AlYO3 (P3m1), (11-20) surface, 9.9 Å thick film by MACE-MPA-0+D3(BJ) (machine-learned potential) => surface energy γ 0.59 J/m^2
Ag3Al (Pmmn), (100) surface, 9.2 Å thick film by LDA (remark: doubtful: it includes the strain energy of another functional's geometry) => surface energy γ 1.32 J/m^2
Ge5SSe2Te2 (Cm), (010) surface, 4.0 Å thick film by PBEsol => surface energy γ 0.24 J/m^2
Co2PtAl (Pmmm), (110) surface, 4.3 Å thick film by PBEsol => surface energy γ 1.78 J/m^2
Ti2CrN3 (I4/mmm), (110) surface, 4.2 Å thick film by PBE => surface energy γ 1.15 J/m^2
In (P63/mmc), (0001) surface, 5.5 Å thick film by PBEsol (remark: doubtful: it includes the strain energy of another functional's geometry) => surface energy γ 0.47 J/m^2 [experiment: In (phase not stated): mean surface energy 0.674 J/m² (high temperature, printed temperature unit doubtful)]
alpha-MgH2 (P42/mnm), (100) surface, 6.8 Å thick film by r²SCAN+D3(BJ) (remark: doubtful: it includes the strain energy of another functional's geometry) => surface energy γ 0.78 J/m^2
RuCoNiAl (F-43m), (110) surface, 4.1 Å film by PET-OMat-S (machine-learned potential) => surface energy γ 1.97 J/m^2
KMgBi (P4/nmm), (100) surface, 9.7 Å film by PBE (remark: doubtful: it includes the strain energy of another functional's geometry) => surface energy γ 0.37 J/m^2
ordered Mg0.6Zn0.4O (Immm), (010) surface, 8.6 Å thick film by PBE => surface energy γ 0.76 J/m^2
ordered Sc0.5Ga0.5N (Pmn21), (100) surface, 6.7 Å thick film by PBEsol => surface energy γ 1.46 J/m^2
InAuPdSn (P3m1), (11-20) surface, 6.3 Å thick film by r²SCAN (remark: doubtful: it includes the strain energy of another functional's geometry) => surface energy γ 0.87 J/m^2
FeSi-type OsSi (P213), (001) surface, 4.8 Å film by PBE => surface energy γ 2.42 J/m^2
SrSO3 (P21/m), (010) surface, 15.7 Å thick film by PBEsol => surface energy γ 0.57 J/m^2
Si2CGe (R3m), (11-20) surface, 6.9 Å film by MACE-MPA-0 (machine-learned potential) => surface energy γ 0.73 J/m^2
CuGaSSe (P3m1), (11-20) surface, 5.9 Å thick film by PBE => surface energy γ 0.19 J/m^2
marcasite FeTe2, (010) surface, 9.2 Å thick film by PET-MAD-S 1.6 (machine-learned potential) => surface energy γ 0.83 J/m^2
Pb3SSeTe (P3m1), (11-20) surface, 4.4 Å thick film by PET-MAD-S 1.6 (machine-learned potential) => surface energy γ 0.21 J/m^2
CrZn2Te3 (Imm2), (010) surface, 19.8 Å thick film by PBE => surface energy γ 0.22 J/m^2
ZnSiN2 (R-3m), (11-20) surface, 7.1 Å thick film by PBEsol => surface energy γ 2.35 J/m^2
hexagonal WSi2, (11-20) surface, 3.1 Å thick film by optB88-vdW (remark: doubtful: it includes the strain energy of another functional's geometry) => surface energy γ 2.00 J/m^2
GaP (R-3m), (11-20) surface, 5.8 Å thick film by PET-OMAD-S (machine-learned potential) => surface energy γ 0.90 J/m^2 [experiment: GaP (F-43m): surface energy 0.94 J/m² ((110) face, fracture energy, fracture experiments)]
NbSi3C4 (P3m1), (11-20) surface, 7.8 Å thick film by PBEsol => surface energy γ 2.32 J/m^2
B2 CoAl, (110) surface, 12.0 Å thick film by PBE => surface energy γ 2.26 J/m^2
Sr2CuO2Br2 (I4/mmm), (100) surface, 10.0 Å thick film by PBE => surface energy γ 0.82 J/m^2
GaAl2N2As (P21), (100) surface, 10.3 Å thick film by PBE => surface energy γ 0.79 J/m^2
LaSi2NbO8 (I-4m2), (100) surface, 6.9 Å thick film by PBEsol => surface energy γ 0.48 J/m^2
ScGaAlN3 (P3m1), (11-20) surface, 9.7 Å thick film by PBEsol => surface energy γ 1.63 J/m^2
Cu2GaBSe4 (I-4), (100) surface, 10.8 Å thick film by PET-MAD-S 1.6+D3(BJ) (machine-learned potential) => surface energy γ 1.09 J/m^2
Co6Pd (C2/m), (100) surface, 3.9 Å film by MEAM (force field) => surface energy γ 2.18 J/m^2
TaWN2 (P3m1), (11-20) surface, 6.1 Å thick film by PBEsol => surface energy γ 1.48 J/m^2
rock-salt MnO (Fm-3m), (001) surface, 8.9 Å film by rigid-ion Morse (force field) (remark: not the ground state) => surface energy γ 0.96 J/m^2